Calculated properties

[HSE06-D3//r2SCAN+rVV10] HfCp2Me2 adsorbed on β-Si3N4(0001) with 6.0 F and 6.0 NH per nm², coverage 0.67 per nm², reacted: split into HfC11H13F (with F from the surface, unbound) and CH3 (on Si), 1 Hf-C bond opened (remark: not checked against measurements; other products may be lower): E_ads for reactive adsorption from the gas phase (negative if exothermic) = -1.61 eV